DFT results

zinc-blende BeSe by r2SCAN => bulk modulus B 80 GPa; vs measured: bulk modulus = 92.2 GPa
trigonal SnGe2S3 (P3m1, No. 156) by SevenNet-l3i5 (machine-learned potential) (remark: doubtful: it relaxed to a cell whose proportions differ from the given one's by over 8%) => bulk modulus B 25 GPa
cubic Mn2SrBaO6 (Fm-3m, No. 225) by PBEsol (remark: not the ground state) => bulk modulus B 181 GPa
tetragonal Pd5CoFe2 (P4/mmm, No. 123) by PET-OMat-S (machine-learned potential) => bulk modulus B 146 GPa